## SrZrO3 (100) [Pm-3m]/Si (100) [Fd-3m]
r²SCAN+rVV10 results
closest atomic contact across the interface: 1.70 angstrom
interfacial dipole: -3.71 eV

## Ta (110) [Im-3m]/RbF (100) [Fm-3m]
r²SCAN+rVV10 results
closest atomic contact across the interface: 2.13 angstrom

## Cmcm Hf3AlN(001) on I-42d CuGaTe2(103)
r²SCAN+rVV10 results
closest atomic contact across the interface: 2.11 angstrom
interfacial dipole: -0.733 eV

## Re (10-10) [P63/mmc]/Ca2Ge (001) [Pnma]
r²SCAN+rVV10 results
closest atomic contact across the interface: 2.49 angstrom
interfacial dipole: 2.06 eV

## Pt (111) [Fm-3m]/TiO2 (101) [P42/mnm], lattice match 2
r²SCAN+rVV10 results
closest atomic contact across the interface: 2.07 angstrom
interfacial dipole: 0.495 eV

## Ag (111) [Fm-3m]/Li3P (10-10) [P63/mmc], lattice match 4
r²SCAN+rVV10 results
closest atomic contact across the interface: 2.50 angstrom
interfacial dipole: 2.33 eV

## NbRu (101) [P4/mmm]/AlInP2 (100) [P-4m2] [zincblende (110)]
r²SCAN+rVV10 results
closest atomic contact across the interface: 2.38 angstrom
interfacial dipole: -0.359 eV

## Cmmm BiTi8O7(010) on Pnnm RuP2(010)
r²SCAN+rVV10 results
closest atomic contact across the interface: 2.50 angstrom
interfacial dipole: -1.99 eV

## Pnma NiSi(001) on P63/mmc WS2(0001)
r²SCAN+rVV10 results
closest atomic contact across the interface: 2.33 angstrom
interfacial dipole: 0.147 eV

## P-6m2 TaN(10-10) on Pnnm OsP2(101), fit 2
r²SCAN+rVV10 results
closest atomic contact across the interface: 1.80 angstrom
interfacial dipole: 1.00 eV

## P-6m2 WN(10-10) on Pnma Sb2Se3(100)
r²SCAN+rVV10 results
closest atomic contact across the interface: 3.19 angstrom
interfacial dipole: 0.332 eV

## Ca (100) [Fm-3m]/C (100) [Fd-3m]
r²SCAN+rVV10 results
closest atomic contact across the interface: 2.40 angstrom

## Ti (0001) [P63/mmc]/Bi2O2Se (103) [I4/mmm]
r²SCAN+rVV10 results
closest atomic contact across the interface: 1.89 angstrom
interfacial dipole: 0.529 eV

## Fe3Al (111) [Fm-3m]/SrF2 (111) [Fm-3m]
r²SCAN+rVV10 results
closest atomic contact across the interface: 2.01 angstrom
interfacial dipole: 1.23 eV

## SrHg (111) [Pm-3m]/Nb2O5 (100) [C2/c]
r²SCAN+rVV10 results
closest atomic contact across the interface: 2.37 angstrom
interfacial dipole: -2.38 eV

## Fm-3m Cu(110) on R-3c AlF3(01-12)
r²SCAN+rVV10 results
closest atomic contact across the interface: 2.04 angstrom
interfacial dipole: -0.242 eV